Simulation summary

With transition-state theory on PBEsol, we obtain for a single In adatom on Mo(100) (remark: the same calculation in r2SCAN+rVV10 missed its lab check on barriers; the prefactor is assumed, and may be tenfold off) a site-exchange rate per path with a top-layer atom, 25 °C of 1.5e-09 s⁻¹, a site-exchange rate per path with a top-layer atom, 100 °C of 3e-05 s⁻¹, a site-exchange rate per path with a top-layer atom, 250 °C of 2.4 s⁻¹ and a site-exchange rate per path with a top-layer atom, 400 °C of 1200 s⁻¹.